DFT results

Compound & Case & Functional & Remark & Result \\
\hline
amorphous indium zinc oxide with an atomic In:Zn ratio of 5:1 & O atom (bonded to 3 In; 3.35 Å from the defect) at an O vacancy (charge 0; the missing O was bonded to 4 In; nearest metals In at 2.1 Å, In at 2.2 Å, In at 2.6 Å, In at 2.7 Å and Zn at 3.3 Å) & LAK on r2SCAN geometries & such values missed their lab check; a learned potential made the glass; the structure isn't a minimum in HSE06 & ¹⁷O quadrupolar coupling constant C_Q 3.70 MHz \\
amorphous indium gallium zinc oxide with an atomic ratio of In:Ga:Zn = 2:3:1 & O atom (bonded to 2 In, 1 Ga and 1 Zn; 3.32 Å from the defect) at an O vacancy (charge +2; the missing O was bonded to 1 In, 1 Ga and 1 Zn; nearest metals In at 2.8 Å, Zn at 2.9 Å, Ga at 3.1 Å, In at 3.3 Å and Ga at 3.5 Å) & LAK on r2SCAN geometries & such values missed their lab check; a learned potential made the glass; includes a lasting rearrangement of the glass & ¹⁷O quadrupolar coupling constant C_Q -2.65 MHz \\
amorphous indium zinc oxide with an atomic In:Zn ratio of 2:1 & O atom (bonded to 4 In; 3.63 Å from the defect) at an O vacancy holding one H (charge -1; as H on metal; the missing O was bonded to 3 In and 1 Zn; nearest metals Zn at 1.8 Å, In at 1.8 Å, In at 2.2 Å, Zn at 2.9 Å and In at 3.2 Å) & HSE06 on r2SCAN geometries & such values missed their lab check; a learned potential made the glass; it may ionize in a larger cell; metals trap two of the electrons, and in HSE06 such forms are almost never as stable as charge +1 & ¹⁷O quadrupolar coupling constant C_Q -1.27 MHz \\
amorphous indium gallium zinc oxide with an atomic ratio of In:Ga:Zn = 1:3:2 & O atom (bonded to 2 Ga and 1 Zn at 1.83 to 1.90 Å), defect-free, melt-quenched sample 7 & r²SCAN & such values missed their lab check; a learned potential made the glass & ¹⁷O quadrupolar coupling constant C_Q 4.96 MHz; electric field gradient asymmetry parameter 0.31 \\
amorphous InGaZnO4 & O atom (neighbours Ga at 1.89 Å (which has 4 O), Zn at 1.95 Å (4 O), In at 2.30 Å (6 O), In at 2.50 Å (5 O); 3.98 Å from the defect) at an O vacancy (charge +2; the missing O was bonded to 3 In and 1 Zn; nearest metals In at 2.1 Å, Zn at 2.2 Å, In at 2.4 Å, In at 2.9 Å and Ga at 3.0 Å) & r²SCAN & such values missed their lab check; a learned potential made the glass & ¹⁷O quadrupolar coupling constant C_Q 4.02 MHz; electric field gradient asymmetry parameter 0.51 \\
amorphous indium gallium zinc oxide with an atomic ratio of In:Ga:Zn = 10:1:1 & O atom (bonded to 4 In at 2.11 to 2.30 Å), defect-free, melt-quenched sample 4 & LAK on r2SCAN geometries & such values missed their lab check; a learned potential made the glass & ¹⁷O quadrupolar coupling constant C_Q -2.06 MHz \\
amorphous indium gallium zinc oxide with an atomic ratio of In:Ga:Zn = 1:1:4 & O atom (neighbours Ga at 1.79 Å (which has 4 O), Zn at 1.93 Å (4 O), Zn at 1.94 Å (4 O); 3.59 Å from the defect) at an O vacancy (charge +2; the missing O was bonded to 1 In, 1 Ga and 2 Zn; nearest metals Ga at 2.0 Å, Zn at 2.1 Å, Zn at 2.6 Å, In at 2.7 Å and Zn at 3.2 Å) & LAK on r2SCAN geometries & such values missed their lab check; a learned potential made the glass; includes a lasting rearrangement of the glass & ¹⁷O quadrupolar coupling constant C_Q 4.69 MHz; electric field gradient asymmetry parameter 0.59 \\
amorphous indium zinc oxide with an atomic In:Zn ratio of 1:5 & O atom (bonded to 1 In and 3 Zn; 3.09 Å from the defect) at an O vacancy holding one H (charge +1; as H on metal; the missing O was bonded to 4 Zn; nearest metals Zn at 1.8 Å, Zn at 1.8 Å, Zn at 2.4 Å, Zn at 2.9 Å and Zn at 3.1 Å) & r²SCAN & such values missed their lab check; a learned potential made the glass & ¹⁷O quadrupolar coupling constant C_Q -2.55 MHz; electric field gradient asymmetry parameter 0.76 \\